Simulation summary

Q: What does r2SCAN give for PrPdCd(11$\bar{2}$1) (P$\bar{6}$2m) (alternative termination)?
A: The surface energy is 1.06 J/m².

Q: What does r2SCAN+rVV10 give for LiGe$_3$AsTe$_5$(0001) (R3m)?
A: The surface energy is 0.42 J/m².

Q: What does r2SCAN give for the (001) surface of Fe7Co4Ga (P4/mmm)?
A: The surface energy is 2.48 J/m².

Q: What does r2SCAN give for orthorhombic LiNiSbO₄ (211) (Imma)?
A: The surface energy is 1.27 J/m².

Q: What does r2SCAN give for La$_{16}$RhSi$_{11}$(0 0 1) (P$\bar{4}$)?
A: The surface energy is 1.00 J/m².

Q: What does r2SCAN give for the (011) surface of LiCa7(O2)8 (P1) (remark: may be polar)?
A: The surface energy is 0.68 J/m².

Task: estimate the r2SCAN result for Nb$_6$RhPd(1 0 0) (Pm$\bar{3}$).
Answer: surface energy 2.54 J/m²

Task: estimate the r2SCAN result for triclinic Ag₂CuSbO₄ (100) (P1).
Answer: surface energy 0.48 J/m²

Task: estimate the r2SCAN+rVV10 result for the (105) surface of Sc5Cu4Ag (P4/mmm).
Answer: surface energy 1.56 J/m²

Task: estimate the r2SCAN+rVV10 result for the (0001) surface of SrCd2Sb2 (P-3m1).
Answer: surface energy 0.52 J/m²

Task: estimate the r2SCAN result for TiIr$_3$Al$_2$(0001) (P$\bar{3}$m1).
Answer: surface energy 1.85 J/m²

Task: estimate the r2SCAN result for the (021) surface of Cu16Al15AsSe16S16 (C2).
Answer: surface energy 0.51 J/m²